Calculated properties

Compound	System	Method	Remark	Result
untwisted (0°) bilayer of CdCl2 atop GaSe with the bottom-to-top stacking sequence AbbA BcA	sites lettered from the bottom, anions in capitals, strained to a common lattice	DFT (LDA)	not checked against measurements	valence-band maximum (VBM) vs. vacuum above the slab -5.905 eV; conduction band edge with respect to the vacuum level above the slab -4.114 eV
a bilayer of HfSSe (S-Hf-Se from the bottom) on SnS2 in AbC AcB stacking	sites lettered from the bottom, anions in capitals, strained to a common lattice	optB86b-vdW	not checked against measurements	valence-band maximum (VBM) vs. vacuum above the slab -5.869 eV; conduction band edge with respect to the vacuum level above the slab -5.403 eV
ML GaS/ML Ga2Te3 vdW heterostructure (Ga2Te3 in the polar α-In2Se3 phase)	2×2 on √3×√3 cells, rotated by 30°, the polar layer strained to fit, the polar layer's dipole towards GaS, which lies on its fourfold side	rev-vdW-DF2	not checked against measurements	valence-band maximum (VBM) vs. vacuum above the slab -4.659 eV; conduction band edge with respect to the vacuum level above the slab -4.453 eV
bilayer of GaSe-type GaInS2 (S-In-Ga-S from the bottom) on PtSe2 in AbC AccA stacking	sites lettered from the bottom, anions in capitals, strained to a common lattice	rev-vdW-DF2 with spin-orbit coupling	not checked against measurements	highest valence-band energy minus the top-side vacuum energy, at 0.28 of the way from the Γ point to the K point -5.270 eV; layer 1 character of the valence-band maximum (bottom layer = 1) 84 %; layer 2 character of the valence-band maximum (bottom layer = 1) 16 %; E_C(Γ) − E_vac,top -4.373 eV; CBM weight on layer 1 from the bottom 8 %; CBM weight on layer 2 from the bottom 92 %
an α-In2Se3-type monolayer of In2SeTe2 (Se-In-Te-In-Te from the bottom)	the polar form is the one with its fourfold metal below, in the reversed form with its fourfold metal above, on the polar form's lattice	DFT (LDA)	not checked against measurements	valence-band maximum (VBM) vs. vacuum above the slab -4.688 eV; conduction band edge with respect to the vacuum level above the slab -4.072 eV
CuInP2S6-type monolayer of CuInP2Se6	at -2% biaxial strain, relaxed from a polar start, dipole pointing up	DFT (r2SCAN)	not checked against measurements	valence-band maximum (VBM) vs. vacuum above the slab -5.457 eV; conduction band edge with respect to the vacuum level above the slab -3.936 eV
PtSSe-on-GaS heterobilayer in the AbbA CbA stacking, PtSSe planes Se-Pt-S bottom to top	sites lettered from the bottom, anions in capitals, strained to a common lattice	HSE06 on r²SCAN+rVV10 geometries	not checked against measurements	highest valence-band energy minus the top-side vacuum energy, at 0.03 of the way from the Γ point to the K point -6.922 eV; layer 1 character of the valence-band maximum (bottom layer = 1) 0.00 %; layer 2 character of the valence-band maximum (bottom layer = 1) 100 %; conduction band minimum (CBM) relative to the top-side vacuum level, at 0.46 of the way from Γ to M -4.634 eV; CBM weight on layer 1 from the bottom 3 %; CBM weight on layer 2 from the bottom 97 %
P-stacked heterobilayer of GaSe-structured AlSe over ZrS2 with the AbC BccB stacking sequence	sites lettered from the bottom, anions in capitals, strained to a common lattice	optB86b-vdW	not checked against measurements	valence-band maximum (VBM) vs. vacuum above the slab -6.017 eV; conduction band edge with respect to the vacuum level above the slab -5.315 eV
bilayer of GaSe-type GaInTe2 (Te-In-Ga-Te from the bottom) on GaSe-type GaInTe2 (Te-Ga-In-Te from the bottom) in AbbA CbbC stacking	sites lettered from the bottom, anions in capitals	DFT (LDA)	not checked against measurements	valence-band maximum (VBM) vs. vacuum above the slab -5.014 eV; conduction band edge with respect to the vacuum level above the slab -4.148 eV
bilayer of GaSe-type Ga2SSe (Se-Ga-Ga-S from the bottom) on ZrS2 in AbC AccA stacking	sites lettered from the bottom, anions in capitals, strained to a common lattice	HSE06 on r²SCAN+rVV10 geometries	not checked against measurements	highest valence-band energy minus the top-side vacuum energy, at 0.21 of the way from the Γ point to the K point -6.556 eV; layer 1 character of the valence-band maximum (bottom layer = 1) 9 %; layer 2 character of the valence-band maximum (bottom layer = 1) 91 %; energy of the conduction band bottom at M with the top-side vacuum level set to zero -5.295 eV; CBM weight on layer 1 from the bottom 99 %; CBM weight on layer 2 from the bottom 1 %
bilayer of H-WSeTe (Se-W-Te from the bottom) on H-WSeTe (Te-W-Se from the bottom) in AbA BcB stacking	sites lettered from the bottom, anions in capitals	rev-vdW-DF2 with spin-orbit coupling	not checked against measurements	E_v(Γ) vs. top-surface vacuum level -4.315 eV; layer 1 character of the valence-band maximum (bottom layer = 1) 47 %; layer 2 character of the valence-band maximum (bottom layer = 1) 53 %; CB edge position (0.58 of the way from the zone centre to K) vs. top vacuum level -3.643 eV; CBM weight on layer 1 from the bottom 64 %; CBM weight on layer 2 from the bottom 36 %
bilayer of GaSe-type Ga2SSe (S-Ga-Ga-Se from the bottom) on SnS2 in AbC BaaB stacking	sites lettered from the bottom, anions in capitals, strained to a common lattice	rev-vdW-DF2	not checked against measurements	valence-band maximum (VBM) vs. vacuum above the slab -6.001 eV; conduction band edge with respect to the vacuum level above the slab -5.227 eV